Calculated properties

Mg₂N₄ReSr (Pmn2₁) was studied in r²SCAN, where its minimum rhenium–nitrogen bond distance d_min equals 1.85 Å, its minimum magnesium–nitrogen bond distance d_min equals 2.08 Å and its minimum strontium–nitrogen bond distance d_min equals 2.49 Å. Mn3P4 (C2/m) was studied in r²SCAN, where its minimum manganese–phosphorus bond distance d_min equals 2.31 Å. Ir₄LaY (F4̄3m) was studied in r²SCAN, where its distance between nearest iridium atoms equals 2.69 Å, its minimum lanthanum–iridium bond distance d_min equals 3.16 Å and its minimum yttrium–iridium bond distance d_min equals 3.16 Å. Within r²SCAN, Li₂N₄NpPu (I4̄m2) is found to have a minimum neptunium–nitrogen bond distance d_min of 2.16 Å, a minimum lithium–nitrogen bond distance d_min of 2.20 Å and a minimum plutonium–nitrogen bond distance d_min of 2.26 Å. S₁₂Si₃Y₄ (R3c) was studied in r²SCAN, where its minimum silicon–sulfur bond distance d_min equals 2.10 Å and its minimum yttrium–sulfur bond distance d_min equals 2.76 Å. SrYCoO4 (I4mm) was studied in r²SCAN+U, where its minimum cobalt–oxygen bond distance d_min equals 1.87 Å, its minimum yttrium–oxygen bond distance d_min equals 2.27 Å and its minimum strontium–oxygen bond distance d_min equals 2.36 Å. C26H22CuN4O10 (P-1) was studied in r²SCAN+rVV10, where its minimum hydrogen–oxygen bond distance d_min equals 1.00 Å, its minimum hydrogen–carbon bond distance d_min equals 1.08 Å, its minimum nitrogen–oxygen bond distance d_min equals 1.23 Å, its minimum carbon–oxygen bond distance d_min equals 1.25 Å, its minimum nitrogen–carbon bond distance d_min equals 1.34 Å and its distance between nearest carbon atoms equals 1.38 Å. Within r²SCAN, CuFeIrS4 (Imma) is found to have a minimum copper–sulfur bond distance d_min of 2.26 Å, a minimum iron–sulfur bond distance d_min of 2.32 Å and a minimum iridium–sulfur bond distance d_min of 2.36 Å. Within r²SCAN, CuH₆IrLi₂ (P3̄m1) is found to have a minimum iridium–hydrogen bond distance d_min of 1.67 Å, a minimum copper–hydrogen bond distance d_min of 1.97 Å and a minimum lithium–hydrogen bond distance d_min of 2.12 Å. Within r²SCAN, Cu₂Mg₄Y₃ (C2/m) is found to have a minimum magnesium–copper bond distance d_min of 2.64 Å, a minimum yttrium–copper bond distance d_min of 2.80 Å and a distance between nearest magnesium atoms of 2.95 Å. Within r²SCAN, Cr₂Ru₅ (C2/c) is found to have a minimum chromium–ruthenium bond distance d_min of 2.60 Å and a distance between nearest ruthenium atoms of 2.60 Å. Pd2AuGa (P4/mmm) was studied in r²SCAN, where its minimum palladium–gallium bond distance d_min equals 2.59 Å and its minimum palladium–gold bond distance d_min equals 2.88 Å. BaNaO₆TbW (F4̄3m) was studied in r²SCAN, where its minimum tungsten–oxygen bond distance d_min equals 1.92 Å, its minimum terbium–oxygen bond distance d_min equals 2.24 Å, its minimum barium–oxygen bond distance d_min equals 2.95 Å and its minimum sodium–oxygen bond distance d_min equals 2.95 Å. Within r²SCAN, Au₈Zn (Immm) is found to have a distance between nearest gold atoms of 2.82 Å and a minimum gold–zinc bond distance d_min of 2.85 Å. Within r²SCAN, Y4Pt (I-42d) is found to have a minimum yttrium–platinum bond distance d_min of 2.73 Å. Within r²SCAN+rVV10, Ga₂MgTe₄ (I422) is found to have a minimum gallium–tellurium bond distance d_min of 2.63 Å and a minimum magnesium–tellurium bond distance d_min of 3.32 Å. Within r²SCAN+rVV10, MgS₆Ti₃ (P3̄m1) is found to have a minimum titanium–sulfur bond distance d_min of 2.38 Å and a minimum magnesium–sulfur bond distance d_min of 2.54 Å. C₁₃H₁₁BrF₃NO₄ (P1̄) was studied in r²SCAN+rVV10, where its minimum hydrogen–oxygen bond distance d_min equals 1.00 Å, its minimum carbon–hydrogen bond distance d_min equals 1.08 Å, its minimum carbon–oxygen bond distance d_min equals 1.21 Å, its minimum carbon–nitrogen bond distance d_min equals 1.28 Å, its minimum carbon–fluorine bond distance d_min equals 1.34 Å and its distance between nearest carbon atoms equals 1.38 Å. Within r²SCAN, YCu9Ga2 (I41/amd) is found to have a distance between nearest copper atoms of 2.44 Å, a minimum copper–gallium bond distance d_min of 2.46 Å and a minimum yttrium–copper bond distance d_min of 3.13 Å. Cl₆CsIn₂Pu (C2) was studied in r²SCAN+U, where its minimum plutonium–chlorine bond distance d_min equals 2.72 Å, its minimum indium–chlorine bond distance d_min equals 2.82 Å and its minimum cesium–chlorine bond distance d_min equals 3.41 Å. Within r²SCAN, BiPd₆Pt₂ (C2/m) is found to have a distance between nearest platinum atoms of 2.70 Å, a minimum palladium–platinum bond distance d_min of 2.73 Å, a distance between nearest palladium atoms of 2.78 Å and a minimum palladium–bismuth bond distance d_min of 2.82 Å. Within r²SCAN+rVV10, NaPtBr5 (C2/c) is found to have a minimum platinum–bromine bond distance d_min of 2.48 Å and a minimum sodium–bromine bond distance d_min of 2.92 Å. Within r²SCAN, CFePtSc₂ (P4/mmm) is found to have a minimum iron–carbon bond distance d_min of 1.82 Å, a minimum scandium–carbon bond distance d_min of 2.27 Å and a minimum scandium–platinum bond distance d_min of 2.91 Å. B₂Fe₃Mg (P6₄22) was studied in r²SCAN, where its distance between nearest boron atoms equals 1.79 Å, its minimum iron–boron bond distance d_min equals 2.06 Å and its minimum magnesium–boron bond distance d_min equals 2.63 Å. Y2Rh5InB2 (P4/mbm) was studied in r²SCAN, where its minimum rhodium–boron bond distance d_min equals 2.22 Å, its minimum yttrium–boron bond distance d_min equals 2.76 Å and its minimum rhodium–indium bond distance d_min equals 2.79 Å. Br₄K₂RbTl (P2/m) was studied in r²SCAN+rVV10, where its minimum potassium–bromine bond distance d_min equals 3.26 Å, its minimum thallium–bromine bond distance d_min equals 3.34 Å and its minimum rubidium–bromine bond distance d_min equals 3.37 Å. Within r²SCAN+rVV10, PaRb₃S₄ (Cmmm) is found to have a minimum protactinium–sulfur bond distance d_min of 2.54 Å and a minimum rubidium–sulfur bond distance d_min of 3.19 Å. FNa₃Te (Pm3̄m) was studied in r²SCAN, where its minimum sodium–fluorine bond distance d_min equals 2.33 Å and its minimum sodium–tellurium bond distance d_min equals 3.30 Å. Within r²SCAN, CaLaNi₁₀ (Pmmm) is found to have a distance between nearest nickel atoms of 2.40 Å, a minimum calcium–nickel bond distance d_min of 2.81 Å and a minimum lanthanum–nickel bond distance d_min of 2.85 Å. Within r²SCAN, AlGeTc (I4mm) is found to have a minimum technetium–germanium bond distance d_min of 2.61 Å and a minimum aluminum–germanium bond distance d_min of 2.65 Å. Within r²SCAN, Ir₃La₂MnSb₄ (P4̄m2) is found to have a minimum iridium–antimony bond distance d_min of 2.61 Å, a minimum manganese–antimony bond distance d_min of 2.71 Å and a minimum lanthanum–antimony bond distance d_min of 3.46 Å. Within r²SCAN, Co3Ni5 (P2/m) is found to have a distance between nearest cobalt atoms of 2.44 Å and a distance between nearest nickel atoms of 2.44 Å.